{"compound": "LuCuO₂", "space_group": "P6₃/mmc, no. 194", "system": "ε_biax = -0.5% in the (10-10) plane", "method": "DD-RSH-CAM", "calculated smallest direct gap [eV]": 5.221}
{"compound": "BeTe", "space_group": "P-3m1", "method": "r2SCAN+D3(BJ)", "lattice constant a [Å]": 3.942, "lattice constant c [Å]": 6.965, "density [g/cm³]": 4.839, "mean distance to the nearest neighbour [Å]": 2.450, "measured": "BeTe (zincblende, F-43m): density 5.09 g/cm³ (calculated density)"}
{"compound": "HfTa2W3", "space_group": "Amm2", "system": "on the lattice of TiTa2W3", "method": "TPSS", "calculated band gap [eV]": 0.0}
{"compound": "Pb5SnS5Te", "space_group": "P3m1", "method": "DFT-PBEsol", "energy of formation [eV/atom]": -0.4}
{"compound": "La₂Zn₂AsSbO₂", "space_group": "P4mm, no. 99", "system": "ε_biax = +0.8% in the (001) plane", "method": "GAM", "remark": "without LO-TO splitting", "top optical phonon [cm-1]": 365}
{"compound": "InB₂P₂Sb", "space_group": "P3m1, no. 156", "method": "PET-OMat-S (machine-learned potential)", "remark": "without LO-TO splitting", "top optical phonon [cm-1]": 704}
{"compound": "monteponite (cadmium oxide)", "system": "-1.6% [001] uniaxial strain", "method": "DFT (LDA)", "lowest optical phonon at the zone centre (negative if imaginary) [cm⁻¹]": 273.5}
{"compound": "SnCSi", "space_group": "Imm2, no. 44", "system": "ε_biax = +2.4% in the (001) plane", "method": "DFT-PBEsol", "remark": "without LO-TO splitting", "top optical phonon [cm-1]": 575}
{"compound": "Sr₂ZnTe₂F₂", "space_group": "P-4m2, no. 115", "method": "r2SCAN+D3(BJ)", "remark": "doubtful: it includes the strain energy of another functional's geometry", "energy of formation [eV/atom]": -2.6}
{"compound": "GeSi₃", "space_group": "R-3, no. 148", "system": "ε_biax = +0.5% in the (0001) plane", "method": "Tersoff (force field)", "volume [Å³/atom]": 19}
{"compound": "MgZn₃Se₃Te", "space_group": "P3m1, no. 156", "system": "ε_biax = +0.5% in the (11-20) plane", "method": "hybrid DFT (HSE06)", "lattice constant a [Å]": 4.166, "lattice constant c [Å]": 13.67, "density [g/cm³]": 4.747, "mean distance to the nearest neighbour [Å]": 2.514, "shortest distance from Se to its first shell of neighbours [Å]": 2.476, "longest distance from Se to its first shell of neighbours [Å]": 2.599}
{"compound": "LaNi₂In", "space_group": "R-3m, no. 166", "method": "WC+SOC", "density of states within about 0.2 eV of the Fermi level [states/eV per atom]": 0.785, "mean Fermi velocity [10⁵ m/s]": 3.684}
{"compound": "ScHfN", "space_group": "P-6m2, no. 187", "method": "DFT-PBEsol", "density of states within about 0.2 eV of the Fermi level [states/eV per atom]": 0.373}
{"compound": "La2AlSi2", "space_group": "Immm", "method": "DFT-PBEsol", "remark": "without LO-TO splitting", "top optical phonon [cm-1]": 319}
{"compound": "Zr₂AgAl", "space_group": "P4/mmm, no. 123", "method": "PET-OMAD-S (machine-learned potential)", "lowest optical phonon at the zone centre (negative if imaginary) [cm⁻¹]": 103.6}
{"compound": "AlSCl", "space_group": "P3m1, no. 156", "method": "r2SCAN+D3(BJ)", "lowest optical phonon at the zone centre (negative if imaginary) [cm⁻¹]": 79.93}
{"compound": "ZrTaSe₃Te", "space_group": "P3m1, no. 156", "system": "under 4 GPa pressure", "method": "optB88-vdW", "volume [Å³/atom]": 24}
{"compound": "HfNbMo₂", "space_group": "Pm, no. 6", "method": "DFT-PBEsol", "remark": "without LO-TO splitting", "top optical phonon [cm-1]": 222}
{"compound": "ruthenium tetroxide", "space_group": "C2/c, no. 15", "system": "under 6 GPa pressure", "method": "MACE-MPA-0+D3(BJ) (machine-learned potential)", "volume [Å³/atom]": 13}
{"compound": "Ti3Ni2Au3", "space_group": "P-62m", "method": "hybrid DFT (HSE06)", "calculated band gap [eV]": 0.0}
{"compound": "Mn₂PtGe", "space_group": "P4/mmm, no. 123", "method": "HSE12", "elastic constant C13 [GPa]": 103.1, "elastic constant C33 [GPa]": 178.8, "elastic constant C44 [GPa]": 63.45, "largest spin moment on one atom [μB]": 4.391, "Poisson's ratio (Hill average)": 0.319, "longitudinal speed of sound in a polycrystal [km/s]": 4.165}
{"compound": "KTlS", "space_group": "P3m1, no. 156", "method": "PBEsol+D3", "mean electron mass [m_e]": 0.28}
{"compound": "Rb2AuCl", "space_group": "P4/mmm", "method": "WC", "volume [Å³/atom]": 31}
{"compound": "CoCuPd₈", "space_group": "Cmmm, no. 65", "system": "under 9 GPa pressure", "method": "DFT (r2SCAN)", "longest distance from Pd to its first shell of neighbours [Å]": 2.749, "change in volume [%]": -4.324}